At the r2SCAN level, Ba4Sr2Pd [C2/m] shows an elastic modulus c44 of 7.4 GPa, an elastic modulus c55 of 8.1 GPa, an elastic modulus c66 of 3.6 GPa, an elastic modulus c15 of 0.1 GPa, an elastic modulus c25 of 0.4 GPa and an elastic modulus c35 of 2.0 GPa. According to r2SCAN+rVV10, K₂CoS₂ [Ibam, #72] has an elastic modulus c11 of 47.0 GPa, an elastic modulus c12 of 23.5 GPa, an elastic modulus c13 of 20.3 GPa, an elastic modulus c22 of 58.6 GPa, an elastic modulus c23 of 13.0 GPa and an elastic modulus c33 of 66.2 GPa. According to r2SCAN+rVV10, Hf₃Te₄ [C2/m, #12] has an elastic modulus c11 of 128 GPa, an elastic modulus c12 of 41.6 GPa, an elastic modulus c13 of 36.3 GPa, an elastic modulus c22 of 113 GPa, an elastic modulus c23 of 50.7 GPa and an elastic modulus c33 of 151 GPa. According to r2SCAN+rVV10, silver(I) nitrite [Imm2, #44] (remark: elastically unstable) has an elastic modulus c11 of 39.7 GPa, an elastic modulus c12 of 29.1 GPa, an elastic modulus c13 of 25.1 GPa, an elastic modulus c22 of 64.8 GPa, an elastic modulus c23 of 56.7 GPa and an elastic modulus c33 of 167 GPa. At the r2SCAN level, BiAlO₃ [P2₁/c, #14] shows an elastic modulus c44 of 44.8 GPa, an elastic modulus c55 of 9.9 GPa, an elastic modulus c66 of 43.1 GPa, an elastic modulus c15 of 11.3 GPa, an elastic modulus c25 of 7.9 GPa and an elastic modulus c35 of 13.4 GPa. At the r2SCAN level, Zr₃NbC₂N₂ [R3̄m, #166] shows an elastic modulus c11 of 494 GPa, an elastic modulus c12 of 130 GPa, an elastic modulus c13 of 161 GPa, an elastic modulus c33 of 474 GPa, an elastic modulus c44 of 196 GPa and an elastic modulus c14 of -28.2 GPa. According to r2SCAN+rVV10, digallium tritelluride [P2₁/c, #14] has an elastic modulus c44 of 6.1 GPa, an elastic modulus c55 of 5.7 GPa, an elastic modulus c66 of 19.2 GPa, an elastic modulus c15 of 0.3 GPa, an elastic modulus c25 of 3.4 GPa and an elastic modulus c35 of -0.5 GPa. According to r2SCAN+rVV10, C₁₁H₁₂N₂OS [P1̄, #2] has an elastic modulus c44 of 3.6 GPa, an elastic modulus c55 of 8.3 GPa, an elastic modulus c66 of 9.8 GPa, an elastic modulus c14 of 0.3 GPa, an elastic modulus c15 of 0.8 GPa and an elastic modulus c16 of 4.5 GPa.